{"formula": "CaTlInPbBr₆", "sg": "R3", "xc": "TASK", "remark": "doubtful", "m_e* [m_0]": 1.19}
{"formula": "C₆H₁₆O₁₄", "sg": "P1̄", "case": "at 0.5 GPa", "xc": "r²SCAN+D3(BJ)", "reciprocal of the direction-averaged inverse hole effective mass [m_0]": 1.784}
{"formula": "Lu₅Se₄S", "sg": "I4/mmm", "case": "under biaxial strain of -1% in the (001) plane", "xc": "DFT (r2SCAN)", "cell parameter a [Å]": 3.855, "unit-cell parameter c [Å]": 28.76, "density ρ [g/cm³]": 9.499, "average nearest-neighbor distance [Å]": 2.705, "shortest bond length from Lu to its first coordination sphere [Å]": 2.564, "longest Lu–X distance (X = first-shell neighbor) [Å]": 3.126}
{"formula": "Ti₂Fe₃Al", "sg": "P4/mmm", "case": "uniaxial ε_[001] = +3%, ε_⊥ = 0", "xc": "DFT (r2SCAN)", "average nearest-neighbor distance [Å]": 2.528, "shortest bond length from Al to its first coordination sphere [Å]": 2.544, "longest Al–X distance (X = first-shell neighbor) [Å]": 2.932}
{"formula": "W2N", "sg": "P42/mnm", "xc": "DFT (r2SCAN)", "near-Fermi-level density of states (DOS, window half-width ≈ 0.2 eV) [states/eV per atom]": 0.574}
{"formula": "CaHgAs", "sg": "C2/m", "xc": "SevenNet-l3i5+D3(BJ) (machine-learned potential)", "bulk modulus B [GPa]": 47}
{"formula": "Y₃PSb₂", "sg": "P3̄m1", "case": "+1.5% biaxial strain in (0001), no Poisson relaxation", "xc": "DFT-PBEsol", "near-Fermi-level density of states (DOS, window half-width ≈ 0.2 eV) [states/eV per atom]": 0.177, "energy difference ΔE with respect to the unstrained lattice [meV/atom]": 5.696, "⟨σ_∥⟩ (tension positive) [GPa]": 2.279}
{"formula": "Heusler ZrRu₂Sn", "xc": "DFT (r2SCAN)", "bulk modulus B [GPa]": 209}
{"formula": "Hf₂ZrPbO₈", "sg": "P4̄2m", "xc": "TPSS", "theoretical min. direct gap [eV]": 2.130}
{"formula": "Al₄SSe₅", "sg": "C2/m", "xc": "PET-OMAD-S (machine-learned potential)", "Hill-averaged shear modulus G_H [GPa]": 33.38, "isotropic Young's modulus in the Voigt–Reuss–Hill (VRH) scheme [GPa]": 83.18, "Poisson's ratio from the Hill-averaged bulk and shear moduli": 0.246, "aggregate compressional wave velocity V_P [km/s]": 4.756, "transverse wave speed c_T in a polycrystalline solid [km/s]": 2.761, "θ_D from the mean sound velocity [K]": 334.5}
{"formula": "C₉H₅N", "sg": "P1̄", "xc": "rVV10", "ΔE_f [eV/atom]": 0.20}
{"formula": "Ba2SrUO6", "sg": "Fm-3m", "xc": "r²SCAN0", "theoretical band gap [eV]": 5.26}